Calculated properties

crystal; space group; case; functional; remark; result
non-crystalline Ga-Zn oxide of metal composition Ga:Zn = 1:1; -; "O atom (bonded to 1 Ga and 2 Zn; 2.58 Å from the defect) at interstitial H (charge -1; as H on metal; nearest metals Zn at 1.6 Å, Zn at 2.0 Å, Zn at 3.2 Å, Ga at 3.2 Å and Zn at 3.5 Å)"; r²SCAN; "not checked against measurements; a learned potential made the glass; usually not the lowest form at this charge; without the cell's charged background, about 0.2 eV higher per unit of positive charge; with the core hole its sign may differ"; "ΔEB(O 1s, initial state) with respect to the pristine-film O average -0.54 eV; initial-state ΔBE(O 1s) vs. the same atom without the defect -0.17 eV"
isolated Rh adatom on Rh(111) with 0.25 ML S; -; -; RPBE; "the same calculation in r2SCAN+rVV10 missed its lab check on metal adatoms; the added element's arrangement is assumed"; energy of adsorption from the free atom (negative for stable adsorption) -4.161 eV
antiferrodistortive SrTiO₃; -; V_Ti–F_O center, q = -3, O site (2 Ti at 1.96 Å, 4 Sr at 2.67–2.85 Å); r²SCAN; such values missed their lab check, which had only other elements; "initial-state chemical shift of the Sr 3d binding energy with respect to the defect-free host, averaged over 2 atoms located 2.7 Å from the center of the defect 0.13 eV; initial-state chemical shift of the Sr 3d binding energy with respect to the defect-free host, averaged over 2 atoms located 2.9 Å from the center of the defect 0.04 eV; initial-state Ti 2p core-level binding energy shift relative to the pristine crystal for an atom 3.0 Å from the defect center -0.12 eV; initial-state Sr 3d core-level binding energy shift relative to the pristine crystal for an atom 3.8 Å from the defect center 0.03 eV; initial-state Ti 2p core-level binding energy shift relative to the pristine crystal for an atom 3.9 Å from the defect center -0.66 eV; initial-state chemical shift of the Ti 2p binding energy with respect to the defect-free host, averaged over 2 atoms located 4.0 Å from the center of the defect -0.64 eV"
o-HfO₂; Pca2₁, No. 29; Si_Hf–Sc_Hf center, charge -2, spin 1/2, about C1 symmetry, nucleus: Si with 3 O at 1.68 to 1.70 Å, part of the defect and with the most spin; r²SCAN on HSE06 geometries; "the electron may be partly the host's own; the isotropic part lacks core polarization"; "²⁹Si Fermi contact term -1676 MHz; axial component b of the ²⁹Si hyperfine tensor (A∥ = a + 2b) -58.6 MHz"
amorphous In-Ga-Zn oxide (In:Ga:Zn = 2:3:1); -; "Ga atom (bonded to 5 O; 3.44 Å from the defect) at an O vacancy with one H 2.0 Å away (charge -1; as H on metal; the missing O was bonded to 1 In and 2 Ga; the metals nearest to the vacant site are In at 1.5 Å, Ga at 2.0 Å, Ga at 2.6 Å, Zn at 3.3 Å and Ga at 3.4 Å)"; HSE06 on r²SCAN geometries; "such values missed their lab check; a learned potential made the glass; it may ionize in a larger cell; metals trap two of the electrons, and in HSE06 such forms are almost never as stable as charge +1"; quadrupole interaction constant C_Q of the ⁷¹Ga nucleus -21.8 MHz
CoSi₂(111) (Si/Co/Si trilayer termination) + 12.8 Br/nm² (adsorbed on the bare surface); -; in-plane supercell area: 1.10 nm2; r²SCAN+rVV10; a rebuilt layer, which a real surface needn't reach; "avg. Bader partial charge, added Br on 1 Si -0.66 e; r(Br-Si), average bond length for added Br atoms bonded to 1 Si 2.226 Å"
pristine p(2×2)-reconstructed Si(100) with buckled dimers; -; "surface Si atom (bonded to 3 Si, and to Ti of the adsorbate; 0.4 Å below the adsorbate-free surface's top heavy atom) beside intact adsorbed TiI4, surface coverage 0.85 nm⁻²"; HSE06 ΔSCF on r²SCAN+rVV10 geometries; "its lab check passed, but had no case like this; at best metastable, as a reacted form is lower; less sure, as electrons probably drifted into a level that the hole pulls down"; "BE(Si 2p3/2) relative to E_vac of the surface prior to adsorption (single-line experimental calibration) 103.99 eV; EB(Si 2p3/2) − EB(substrate Si 2p3/2) -0.30 eV"
Ir(111) with 0.25 ML of O in fcc hollows, (2×2); -; "band of the C-C stretch of CH bonded to two C and Ru (mixed with the bend of CH bonded to two C and Ru; the higher in wavenumber of 2 such; 2 modes per cell) at the reacting site after the step RuCp2 → Ru(C5H5)* + C5H5*, slab model with a cell area of 1.0 nm²"; PBEsol; "not checked against measurements; the product may have lower forms"; IR intensity per cell with the field normal to the surface 0.3 km/mol
Ge_Ga point defect close to the interface of amorphous Al₂O₃ on amorphous InGa₃Zn₂O₈; -; a-InGa₃Zn₂O₈ side, 0.6 Å from interface 1, site with 4 O nearest neighbors; HSE06; one site in one model; "integrated spin density in charge state 0 1 μ_B; shortest interatomic distance from the Ge atom to a bonded neighbour, O, charge state 0 1.844 Å; IAO charge on the germanium atom (q = 0) 1.20 e; maximum on-site spin moment from Hirshfeld partitioning, on Ge, charge state 0 0.42 μ_B"
V_Al near the Al₂O₃/Al₀.₂₅Ga₀.₇₅N(0001) interface; -; 3.4 Å inside Al₀.₂₅Ga₀.₇₅N from its Ga-polar (0001) interface with Al₂O₃ (interface 1), bonded to 4 N; TASK; "one site in one model; a metastable level in HSE06; the defect moves or rebonds away from this site; the same calculation in HSE06 missed its lab check"; +3/+2 CTL relative to the Al₀.₂₅Ga₀.₇₅N VBM 0.76 eV
hydroxylated α-cristobalite SiO₂(101) (single silanols, 4.9 OH/nm²); -; band of the antisymmetric deformation of CH3 bonded to Al (6 modes per cell) at the reacting site after the step O-SiMe3* + [AlMe2(OiPr)]2 → O-Al2Me3(OiPr)2* + SiMe4 (earlier: SiMe3(NMe2) binds at O-H and loses NMe2 as HNMe2), slab model with a cell area of 1.6 nm²; PBEsol; "not checked against measurements; the product may have lower forms"; IR intensity per cell with the field normal to the surface 3.4 km/mol
zinc blende SiGe; -; Pd_Si, an ordered alloy, charge +1, spin 1/2, about C3v symmetry, nucleus: Ge with 3 Si at 2.39 Å and 1 Pd at 2.43 Å, with the most spin; r²SCAN on HSE06 geometries; "sensitive to the k-mesh; the isotropic part lacks core polarization"; "isotropic hyperfine coupling A_iso of the ⁷³Ge nucleus -44.2 MHz; ⁷³Ge dipolar hyperfine constant T (A∥ = a_iso + 2T) -13.3 MHz"